Calculated properties

Q: What does G0W0@r2SCAN (with r2SCAN's spin-orbit coupling added) give for chalcopyrite MgSnAs$_2$?
A: The calculated minimum direct band gap (G0W0+SOC) is 1.42 eV and the calculated offset of the smallest direct gap above the band gap in G0W0 with SOC is 0.00 eV.

Task: estimate the G0W0@r2SCAN (with r2SCAN's spin-orbit coupling added) result for monoclinic GaAl$_2$N$_3$ [Cm].
Answer: calculated minimum direct band gap (G0W0+SOC) 5.23 eV and calculated offset of the smallest direct gap above the band gap in G0W0 with SOC 0.00 eV

Q: What does G0W0@r2SCAN (with r2SCAN's spin-orbit coupling added) give for rhombohedral Sb$_2$TeSe$_2$ [R-3m]?
A: The calculated minimum direct band gap (G0W0+SOC) is 0.45 eV and the calculated offset of the smallest direct gap above the band gap in G0W0 with SOC is 0.00 eV.

Task: estimate the G0W0@r2SCAN (with r2SCAN's spin-orbit coupling added) result for elpasolite Rb$_2$KGaF$_6$ [Fm-3m].
Answer: calculated minimum direct band gap (G0W0+SOC) 10.88 eV and calculated offset of the smallest direct gap above the band gap in G0W0 with SOC 0.00 eV

Q: What does G0W0@r2SCAN (with r2SCAN's spin-orbit coupling added) give for rhombohedral ordered CdTe$_{0.8}$Se$_{0.2}$ [R3m]?
A: The calculated minimum direct band gap (G0W0+SOC) is 1.19 eV and the calculated offset of the smallest direct gap above the band gap in G0W0 with SOC is 0.00 eV.

Task: estimate the G0W0@r2SCAN (with r2SCAN's spin-orbit coupling added) result for anti-Ruddlesden-Popper Ca4Sb2O [I4/mmm].
Answer: calculated minimum direct band gap (G0W0+SOC) 2.22 eV and calculated offset of the smallest direct gap above the band gap in G0W0 with SOC 0.24 eV

Q: What does G0W0@r2SCAN (with r2SCAN's spin-orbit coupling added) give for orthorhombic Hg$_2$PI [Pmma]?
A: The calculated minimum direct band gap (G0W0+SOC) is 1.88 eV and the calculated offset of the smallest direct gap above the band gap in G0W0 with SOC is 0.00 eV.

Task: estimate the G0W0@r2SCAN (with r2SCAN's spin-orbit coupling added) result for orthorhombic MgGa$_2$SnN$_4$ [Pmn2$_1$].
Answer: calculated minimum direct band gap (G0W0+SOC) 2.83 eV and calculated offset of the smallest direct gap above the band gap in G0W0 with SOC 0.00 eV